Calculated properties

* RhVGe (P21/m, No. 11): PBE largest spin moment on one atom 1.430 μB
* FeMnC2O6 (R-3, No. 148): PBEsol largest spin moment on one atom 4.097 μB
* VSrF7 (P21/m, No. 11): PBE+U largest spin moment on one atom 0.000 μB
* MnAlO3 (P-1), -1.2% biaxial strain in the (001) plane: PBE largest spin moment on one atom 3.507 μB, energy relative to the unstrained cell 3.556 meV/atom, mean in-plane stress, positive in tension -4.617 GPa